DFT results

| crystal | symmetry | case | functional | remark | result |
|---|---|---|---|---|---|
| bare tetragonal SrTiO3(001), TiO2-ended | - | ordered monolayer of the sulfonic acid C6H6O3S (R-SO3H → RSO3* + H*, R = phenyl, H* on a surface anion) | BEEF-vdW on rev-vdW-DF2 geometries | this kind of calculation missed its lab check | optimal packing density among 2.2, 3.3 and 4.95 (lowest energy per molecule) 3.30 molecules/nm² |
| Ga2O3 (amorphous) | - | O atom (of those within 4 Å) whose 1s level changes most at an O vacancy (charge +2) | HSE06 ΔSCF on r2SCAN geometries | not checked against measurements; a learned potential made the glass; without the cell's charged background, about 0.2 eV higher per unit of positive charge; some sites aren't minima in HSE06; some sites include a lasting rearrangement of the glass | avg. ΔBE(O 1s) (39 sites, vs. mean O BE of the defect-free film) 0.35 eV; O 1s chemical shift with respect to the average O 1s binding energy in the defect-free film, lowest of 39 sites -1.19 eV; O 1s BE shift vs. the defect-free film's O mean (highest of 39 sites) 1.18 eV; average O 1s binding energy shift of the 34 O atoms coordinated by 3 Ga, with respect to the O average in the defect-free film 0.43 eV; average O 1s binding energy shift of the 3 O atoms coordinated by 4 Ga, with respect to the O average in the defect-free film 0.36 eV |
| bare Ir(111) | - | gain peak (mostly the antisymmetric deformation of CH3 bonded to N; the lower in wavenumber of 2 such) in the infrared difference spectrum (after less before, reacting groups only, field normal to the surface, 20 cm-1 line width) of the step Hf(NMe2)4 → Hf(NMe2)3* + NMe2*, 1.0 nm² cell | r2SCAN+rVV10 | such values missed their lab check in r2SCAN+rVV10; the product may have lower forms | harmonic vibrational frequency 1422 cm-1 |
| ZnTe | F-43m | O on Te's site, neutral, O relaxed off the site, 1e20 defects/cm³ | HSE06 (partly with r2SCAN force constants) + T-matrix and Boltzmann transport | the same calculation in r2SCAN missed its lab check | average phonon-defect scattering rate at 0.5 THz 0.44 ns⁻¹; average phonon-defect scattering rate at 1 THz 15 ns⁻¹; average phonon-defect scattering rate at 1.5 THz 47 ns⁻¹; average phonon-defect scattering rate at 2 THz 79 ns⁻¹ |
| a-SiO2 with F at an areal density of 4.1 × 10¹⁴ cm⁻² | - | etch step (*O)2SiF2 + HF(g) + HF(g) → (*O)SiF3 + *OH + HF(g) (HF breaking the Si-O back bond, with a second HF as the proton's relay; once the site has reacted with 1 HF), Si center, neighbors before reaction F (1.56 Å), F (1.57 Å), O (1.60 Å) and O (1.60 Å), scission of the 1.60 Å bond, 1.45 nm² cell | r2SCAN+rVV10 | one patch of a glass that a learned potential made; one site of one small amorphous model; the surface is metastable, as it has a lower form | Δμ_⊥ per cell (initial surface → TS, outward positive) 0.22 e Å; post-reaction outward dipole of the simulation cell minus that of the pre-reaction surface (any gas-phase product excluded) 0.14 e Å |
| bare anatase TiO2(101) | - | ordered monolayer of C6H6O (R-OH → RO* + H*, R = phenyl, H* on a surface anion), 2.58 molecules per nm², 1 per cell | optB88-vdW on rev-vdW-DF2 geometries | not checked against measurements | per-molecule reaction energy ΔE_r (from the uncoated surface and gaseous reactant, ΔE_r < 0 favorable) -1.45 eV |
| amorphous In-Ga oxide (In:Ga = 1:1) | - | O atom (bonded to 2 In and 1 Ga; 2.90 Å from the defect) at interstitial H (charge +1; as a hydroxyl; nearest metals Ga at 2.3 Å, Ga at 2.4 Å, Ga at 2.7 Å, Ga at 2.8 Å and In at 2.9 Å) | r²SCAN | not checked against measurements; a learned potential made the glass; without the cell's charged background, about 0.2 eV higher per unit of positive charge; with the core hole its sign may differ | initial-state O 1s core-level shift (CLS) from the mean O binding energy in the defect-free film -0.39 eV; initial-state O 1s core-level binding energy shift relative to the same atom in the defect-free structure 0.08 eV |
| amorphous phase of In-Ga-Zn-O with 5:1:3 cation stoichiometry | - | O atom (bonded to 3 In and 1 Zn; 3.86 Å from the defect) at interstitial H (charge +1; as a hydroxyl; nearest metals Zn at 2.4 Å, Zn at 2.5 Å, Zn at 2.5 Å, In at 2.6 Å and In at 2.7 Å) | LAK on r2SCAN geometries | such values missed their lab check; a learned potential made the glass; the structure isn't a minimum in HSE06; includes a lasting rearrangement of the glass | ¹⁷O quadrupole coupling C_Q (eQV_zz/h) -2.60 MHz |
| slab model of the orthorhombic Pca21 ZrO2 (100) surface (free-standing, 6 cation layers) | - | polar c axis, 1×2 surface cell (51 Å²), unpassivated, 1 Zn_Zr + 1 V_O per cell, Zn in the surface cation layer | r2SCAN on r2SCAN+rVV10 geometries | the same calculation in r2SCAN+rVV10 missed its lab check; the doped film is only metastable with the dopants in the middle; includes a rearrangement of a face with the dopants in the middle | E_seg (vs. film center, < 0 favorable) -1.575 eV per Zn |
| the reaction RhO(MeCp)* → Rh(MeCp)* + O* on Rh(100) | - | - | non-spin-polarized r2SCAN+rVV10//rev-vdW-DF2 | the same calculation in rev-vdW-DF2 missed its lab check; these minima needn't be the lowest | intrinsic forward barrier from the minimum immediately before the transition state 0.253 eV; reverse barrier height measured from the first local minimum past the saddle point 0.085 eV |
| Sn on Pd's site in amorphous Pd80Si20 | - | mean over sites | r²SCAN | a learned potential made the glass | q_Bader(Sn) 0.80 e; Bader volume of Sn 15.7 Å3; Sn magnetic moment 0 Bohr magnetons; distance from Sn to its nearest neighbor 2.65 Å |
| zincblende GaAs | F-43m | complex formed by a substitutional Si impurity at the Ga site and a substitutional Zn impurity at the Ga site, charge 0, Cs symmetry, local vibrational mode: the 2nd highest of 3 | r²SCAN | - | kinetic energy distribution (KED) fraction for the Si atom in the defect 0.81; fractional contribution to the mode's kinetic energy from the largest contributor of 3 arsenic atoms 2.40 Å from the defect's silicon 0.07; KE(As)/KE(mode) for As at 2.40 Å from defect Si (2nd highest ratio of 3 such atoms) 0.04; proportion of the vibrational mode's kinetic energy carried by an As neighbour 2.40 Å away from the Si of the defect (3rd greatest share of 3 such neighbours) 0.04; angle of the mode eigenvector to a ⟨100⟩ axis at the defect's silicon atom 17 deg |
| one Ta adatom on freestanding monolayer h-BN with a single V_B, in-plane lattice expanded by 4% biaxially | - | - | RPBE on r2SCAN+rVV10 geometries | the same calculation in r2SCAN+rVV10 missed its lab check | adsorption energy at the most stable site, relative to the isolated atom (positive = bound) 11.07 eV; energy at the top of the pass-through barrier, relative to the atom far from the sheet -10.60 eV; relative energy of the deepest site (zero: adatom on pristine sheet) -10.71 eV; relative energy of the pass-through transition state (zero: adatom on pristine sheet) -10.25 eV |
| reaction Cu(Me-amd)* → Cu* + Me-amd* on Al-terminated θ-CuAl2(001) precovered with 2.7 CH3CH(CH2)CH3 per nm² | - | 1.46 nm² cell, Me-amd: N,N'-dimethylacetamidinate | optB88-vdW//rev-vdW-DF2 | the same calculation in rev-vdW-DF2 missed its lab check on clean surfaces' barriers; the saddle has no imaginary mode on a rigid slab; the surface itself rearranges; the search may have missed a lower arrangement of the layer; the clean surface was searched harder than the layer | TS energy shift, covered minus clean surface, gas-referenced -0.25 eV |
| MgO | Fm-3m | complex formed by a substitutional Ti impurity at the Mg site and an O vacancy, minimum-energy configuration at every charge state | r²SCAN | the supercell may bias an open shell's anisotropy; not checked against measurements | lowest principal elastic dipole moment at charge 0 (positive sign: defect expands the lattice) 3.5 eV; second-largest principal component of the elastic dipole tensor for charge state 0 (positive if the defect expands the lattice) 5.1 eV; largest principal value of the elastic dipole tensor in charge state 0 (positive for lattice expansion) 5.1 eV |
| clean Ta(110) | - | W atom (in Cl3W; bonded to 3 Cl, and to 4 Ta of the surface) of the adsorbed product of the step WCl4* → WCl3* + Cl* (earlier: WCl5 dissociates at its bond to Cl), adsorption density 0.81 nm⁻² | PBEsol ΔSCF on r2SCAN+rVV10 geometries | its lab check passed, but had no case like this; its calibration, in a metal, may not carry over; the product may have lower forms; less sure for a transition metal in a compound | E_B(W 4f7/2) (E_F = 0, calibrated to one experimental line) 30.89 eV |